Simulation summary

compound  space group  system  theory  remark  result
Sc6BSe5  C2/m  S substituting for Se (site 3 of 3), 1 in 15  GGA-PBEsol  -  substitution energy -0.48 eV
rhombohedral NiO₈Pt₃  R3̄m  freestanding sheet, 1-layer slab  DFT-LDA  -  calculated band gap 0.81 eV
Sc2TaB2  C2/c  -  PET-OMat-S (machine-learned potential)  -  energy of formation -0.20 eV/atom
A15 SiW₃  -  neutral H at an interstitial site, supercell of 32 atoms, under silicon-rich conditions  mBEEF  doubtful: it includes the strain energy of another functional's geometry  defect formation energy 1.39 eV
tetragonal Ag₃CuZn₁₂  P4/mmm  Hg dopant on an Ag site (site 2 of 2), x_Hg = 16.7%  r²SCAN+rVV10  doubtful: the k-mesh, or the interpolation on it, may be too coarse  density of states within about 0.4 eV of the Fermi level 0.276 states/eV per atom
monoclinic Ca₃Cu₇Ga₂  C2/m  Ge dopant on a Ga site, substituted fraction x = 1/6  r²SCAN  -  lattice constant a 9.129 Å; lattice constant b 5.279 Å; lattice constant c 8.763 Å; mean distance from the doped site to its 6 nearest neighbours 2.518 Å; change in volume per atom 0.223 %
HfNiPdSn  F-43m  -  HISS  -  density of states within about 0.4 eV of the Fermi level 0.270 states/eV per atom; energy of mixing from HfPd2Sn and HfNi2Sn in the Fm-3m structure 38.66 meV/atom
tetragonal P₂ScZr  P4/mmm  -  HSE12s  -  density of states within about 0.2 eV of the Fermi level 0.282 states/eV per atom; mean Fermi velocity 8.582 10⁵ m/s